Computed values

DFT-r2SCAN run on Cu2SeS [P-4m2] finished: G = 15.3 GPa, Young's modulus of elasticity = 43.4 GPa, negative ratio of transverse to axial strain = 0.41, mass per unit volume = 5.31 g/cm3, inverse volume compressibility = 84.9 GPa, universal anisotropy index (5G_V/G_R + K_V/K_R − 6) = 1.5
DFT-r2SCAN run on Y2PdGa6 [Fm-3m] finished: yttrium 4d occupation number per atom = 2.2, occupied Y 4d band center relative to the Fermi level = -2.76 eV, palladium 4d occupation number per atom = 9.2, occupied Pd 4d band center relative to the Fermi level = -4.27 eV, gallium 4s occupation number per atom = 1.0, occupied Ga 4s band center relative to the Fermi level = -6.88 eV
r²SCAN+rVV10 shifted to the HSE06 gap run on CaSO4·2H2O [C2/c] finished: E_onset (direct absorption, α = 1/μm) = 8.11 eV, calculated absorption onset energy minus bandgap = 0.22 eV, E_onset (direct absorption, α = 10/μm) = 9.45 eV, 589 nm absorption coefficient due to k-conserving transitions = 0.00 per μm, theoretical maximum power conversion efficiency of a 0.5 μm thick solar cell from direct absorption = 0.0 %
r²SCAN+rVV10 run on Ba5P3 [C2/m] finished: barium 5p occupation number per atom = 6.0, occupied Ba 5p band center relative to the Fermi level = -14.56 eV, phosphorus 3p occupation number per atom = 4.9, occupied P 3p band center relative to the Fermi level = -2.37 eV
r²SCAN+rVV10 run on Cs2PdI2Cl2 [Cmmm] finished: hole effective mass along [001] = 1.3 m₀, hole effective mass along a = 2.0 m₀, hole mass along the b-axis = 7.8 m₀
r²SCAN+U run on MnTaWO6 [P4_2nm] finished: elastic modulus c11 = 259 GPa, elastic modulus c12 = 163 GPa, elastic modulus c13 = 149 GPa, elastic modulus c33 = 332 GPa, elastic modulus c44 = 84.1 GPa, elastic modulus c66 = 179 GPa
r²SCAN+rVV10 run on RbAcS2 [R-3m] finished: sulfur 3p band centre (filled states only, valence band top at zero) = -0.76 eV
DFT-r2SCAN run on SrCaZnSi3 [Fmmm] finished: G = 47.2 GPa, Young's modulus of elasticity = 114 GPa, negative ratio of transverse to axial strain = 0.21, mass per unit volume = 3.49 g/cm3, inverse volume compressibility = 61.3 GPa, universal anisotropy index (5G_V/G_R + K_V/K_R − 6) = 0.31
DFT-r2SCAN run on L21 SmCu2In finished: imaginary part of the interband dielectric function at 0.5 eV = 22, imaginary part of the interband dielectric function at 0.75 eV = 32, imaginary part of the interband dielectric function at 1 eV = 26, imaginary part of the interband dielectric function at 1.25 eV = 20, imaginary part of the interband dielectric function at 1.5 eV = 17, imaginary part of the interband dielectric function at 2 eV = 18
DFT-r2SCAN run on PdPt5As [P4/mmm] finished: average interband contribution to Im(ε) in the 800–2500 nm range = 43
DFT-r2SCAN run on CsCl-type ThSe finished: plasma energy = 4.93 eV, rms electron group velocity at E_F = 7.54 ×10⁵ m/s, resistivity–mean free path product (ρλ) = 15.7 ×10⁻¹⁶ Ω m²
DFT-HSE06 run on WFeSi [Pnma] finished: calculated band gap E_g = 0.00 eV
DFT-r2SCAN run on Y5CN4 [R-3m] finished: EFG tensor eigenvalue V_zz for C = -2.73 ×10²¹ V/m², asymmetry parameter of the electric field gradient at C = 0.00
DFT-r2SCAN run on YNi9Si3 [C2/m] finished: unscreened plasma energy of the conduction electrons = 3.09 eV, minimum unscreened plasma energy over polarizations = 2.85 eV, lowest plasmon energy = 19.16 eV, plasmonic quality factor −ε_1/ε_2 at 633 nm = 0.37, solar absorptance of an opaque sample = 36 %, visible light transmission (VLT) through a 10 nm film = 24 %
DFT-r2SCAN run on K2NaBiF6 [P2_1/c] finished: non-SOC r2SCAN band gap = 5.53 eV
DFT-r2SCAN run on Zr2V2Rh [I4/mmm] finished: zirconium 4d occupation number per atom = 3.1, occupied Zr 4d band center relative to the Fermi level = -2.27 eV, vanadium 3d occupation number per atom = 3.9, occupied V 3d band center relative to the Fermi level = -1.52 eV, rhodium 4d occupation number per atom = 8.3, occupied Rh 4d band center relative to the Fermi level = -3.17 eV